Calculations on BaSrLa2Cu2S6 [Amm2] with LDA yield a theoretical Eg of 1.31 eV.
With SCAN+rVV10, we obtain for NbSnS2Se2 [C2/m] a theoretical Eg of 0.00 eV.
With HSE06, we obtain for NaPrS2 [Fddd] a theoretical Eg of 2.20 eV.
With HSEsol+SOC, we obtain for the (100) surface of BaAl2S4 [I422] (7.7 Å film) a theoretical Eg of 4.46 eV. Experiment gives bulk BaAl2S4 (cubic, Pa-3) a band gap of 4.1 eV.